Computed values

With r²SCAN+U, we obtain for langasite Ba₃Fe₃TaSi₂O₁₄ (temperature: 300 K) a frequency at 50% cumulative lattice thermal conductivity for 100 nm grains of 49 cm^-1 and a frequency at 90% cumulative lattice thermal conductivity for 100 nm grains of 245 cm^-1. With r²SCAN+U, we obtain for MnO(SeO4) (C2/c) (at 300 K) a frequency at 50% cumulative lattice thermal conductivity for 100 nm grains of 93 cm^-1 and a frequency at 90% cumulative lattice thermal conductivity for 100 nm grains of 396 cm^-1. With DFT-r2SCAN, we obtain for Ba₂Mn₂As₂O (C2/m) (temperature: 300 K) a frequency at 50% cumulative lattice thermal conductivity for 100 nm grains of 58 cm^-1 and a frequency at 90% cumulative lattice thermal conductivity for 100 nm grains of 119 cm^-1. With DFT-r2SCAN, we obtain for WGe₂ (Pnma) (temperature: 300 K) a frequency at 50% cumulative lattice thermal conductivity for 100 nm grains of 109 cm^-1 and a frequency at 90% cumulative lattice thermal conductivity for 100 nm grains of 183 cm^-1. Calculations on scheelite SmVO₄ (temperature: 600 K) with DFT-r2SCAN yield a frequency at 50% cumulative lattice thermal conductivity for 100 nm grains of 81 cm^-1 and a frequency at 90% cumulative lattice thermal conductivity for 100 nm grains of 321 cm^-1. With DFT-r2SCAN, we obtain for BaY2ZnO5 (Pnma) (at 300 K) a frequency at 50% cumulative lattice thermal conductivity for 100 nm grains of 63 cm^-1 and a frequency at 90% cumulative lattice thermal conductivity for 100 nm grains of 267 cm^-1. Calculations on NiVO3 (P-1) (at 600 K) with r²SCAN+U yield a frequency at 50% cumulative lattice thermal conductivity for 100 nm grains of 110 cm^-1 and a frequency at 90% cumulative lattice thermal conductivity for 100 nm grains of 282 cm^-1. Calculations on ZnV3O8 (Iba2) (at 300 K) with r²SCAN+U yield a frequency at 50% cumulative lattice thermal conductivity for 100 nm grains of 55 cm^-1 and a frequency at 90% cumulative lattice thermal conductivity for 100 nm grains of 222 cm^-1. Calculations on groatite (NaCaMn₂(HPO₄)₂(PO₄)) (temperature: 300 K) with r²SCAN+U yield a frequency at 50% cumulative lattice thermal conductivity for 100 nm grains of 65 cm^-1 and a frequency at 90% cumulative lattice thermal conductivity for 100 nm grains of 207 cm^-1. Calculations on AgCuHgGeSe₄ (I4̄) (temperature: 300 K) with r²SCAN+rVV10 yield a frequency at 50% cumulative lattice thermal conductivity for 100 nm grains of 32 cm^-1 and a frequency at 90% cumulative lattice thermal conductivity for 100 nm grains of 97 cm^-1. With DFT-r2SCAN, we obtain for BaCu(PO₄)F (P2₁2₁2₁) (temperature: 300 K) a frequency at 50% cumulative lattice thermal conductivity for 100 nm grains of 51 cm^-1 and a frequency at 90% cumulative lattice thermal conductivity for 100 nm grains of 162 cm^-1. With DFT-r2SCAN, we obtain for YScO₃ (R3̄) (temperature: 600 K) a frequency at 50% cumulative lattice thermal conductivity for 100 nm grains of 85 cm^-1 and a frequency at 90% cumulative lattice thermal conductivity for 100 nm grains of 270 cm^-1. Calculations on Na₂Si₂S₅ (Cmcm) (temperature: 300 K) with DFT-r2SCAN yield a frequency at 50% cumulative lattice thermal conductivity for 100 nm grains of 31 cm^-1 and a frequency at 90% cumulative lattice thermal conductivity for 100 nm grains of 150 cm^-1. With DFT-r2SCAN, we obtain for Mg2ZnS3 (Cc) (at 600 K) a frequency at 50% cumulative lattice thermal conductivity for 100 nm grains of 68 cm^-1 and a frequency at 90% cumulative lattice thermal conductivity for 100 nm grains of 156 cm^-1. Calculations on Gd₂HfO₅ (Cmcm) (temperature: 300 K) with DFT-r2SCAN yield a frequency at 50% cumulative lattice thermal conductivity for 100 nm grains of 77 cm^-1 and a frequency at 90% cumulative lattice thermal conductivity for 100 nm grains of 211 cm^-1. Calculations on Lu₃AlO₆ (R3̄) (temperature: 300 K) with DFT-r2SCAN yield a frequency at 50% cumulative lattice thermal conductivity for 100 nm grains of 73 cm^-1 and a frequency at 90% cumulative lattice thermal conductivity for 100 nm grains of 153 cm^-1.